DFT results

Crystal	System	Method	Remark	Result
fluorinated (-111) surface of monoclinic HfO$_2$ with 18.3 F atoms per nm²	F atom (bonded to C; one of 6 alike) of intact adsorbed hexafluoroacetylacetone (enol), adsorbed at an areal density of 0.76/nm²	r2SCAN ΔSCF on r2SCAN+rVV10 geometries	its lab check passed, but had no case like this; the surface is metastable, as it has a lower form; a bond of the surface opens	core-level F 1s binding energy (from the vacuum level of the adsorbate-free surface, calibrated to one measured line) 694.38 eV
hydroxylated alpha-phase Al$_2$O$_3$ (0001) with 15.3 × 10¹⁴ bridging OH groups per cm²	F atom (bonded to Al; accepting 2 H bonds from O) of intact adsorbed AlMe2F, adsorbed at an areal density of 0.73/nm²	PBEsol ΔSCF on r2SCAN+rVV10 geometries	its lab check passed, but had no case like this	core-level F 1s binding energy (from the vacuum level of the adsorbate-free surface, calibrated to one measured line) 689.40 eV
amorphous SiO$_2$ surface at a coverage of 4.1 OH per nm²	F atom (in a molecule with no bond to the surface; bonded to Cl) of intact adsorbed ClF3, adsorbed at an areal density of 0.69/nm²	PBEsol ΔSCF on r2SCAN+rVV10 geometries	its lab check passed, but had no case like this; one small patch, and a learned potential made the glass; the surface is metastable, as it has a lower form; less sure, as electrons probably drifted into a level that the hole pulls down	core-level F 1s binding energy (from the vacuum level of the adsorbate-free surface, calibrated to one measured line) 692.94 eV
bare Si(100), with buckled dimers (p(2×2))	F atom (in BF2; bonded to B; one of 2 alike) of reacted BF3 (split into BF2 (on Si) and F (on Si)), coverage 0.85 per nm²	PBEsol ΔSCF on r2SCAN+rVV10 geometries	its lab check passed, but had no case like this; other products may be lower	core-level F 1s binding energy (from the vacuum level of the adsorbate-free surface, calibrated to one measured line) 691.84 eV
clean (110) surface of molybdenum	F atom (bonded to 3 Mo of the surface) of reacted HF (split into F (on Mo) and H (on Mo)), adsorbed at an areal density of 0.89/nm²	r2SCAN ΔSCF on r2SCAN+rVV10 geometries	its lab check passed, but had no case like this; other products may be lower	core-level F 1s binding energy (from the Fermi level, calibrated to one measured line) 684.64 eV
hydroxylated monoclinic ZrO$_2$(-111) surface (4.5 bridging OH/nm²)	F atom (bonded to C; one of 6 alike) of intact adsorbed hexafluoroacetylacetone (enol), adsorbed at an areal density of 0.75/nm²	r2SCAN ΔSCF on r2SCAN+rVV10 geometries	its lab check passed, but had no case like this; at best metastable, as a reacted form is lower; a bond of the surface opens	core-level F 1s binding energy (from the vacuum level of the adsorbate-free surface, calibrated to one measured line) 692.82 eV
bare NiSi(010), in the setting Pnma, whose b is the shortest axis	F atom (bonded to Si of the surface; one of 3 alike) of reacted SF6 (split into F3S (on Ni) and 3 × F (on Si)), coverage 0.89 per nm²	PBEsol ΔSCF on r2SCAN+rVV10 geometries	its lab check passed, but had no case like this; the thin slab distorts; the surface is metastable, as it has a lower form; other products may be lower	core-level F 1s binding energy (from the Fermi level, calibrated to one measured line) 685.05 eV
0.25 ML O(hcp)/Ru(0001)-(2×2)	F atom (in C4F5; bonded to C, and to Ru of the surface) of reacted hexafluorobutadiene (split into F (on Ru) and C4F5 (on O and Ru)), adsorbed at an areal density of 0.99/nm²	RPBE ΔSCF on r2SCAN+rVV10 geometries	its lab check passed, but had no case like this; other products may be lower	core-level F 1s binding energy (from the Fermi level, calibrated to one measured line) 685.34 eV